DFT-r2SCAN run on Cu: the Cu(111) surface with 2 Si and 2 H added, structure 203104 finished: total energy change from the initial state = -1.44 eV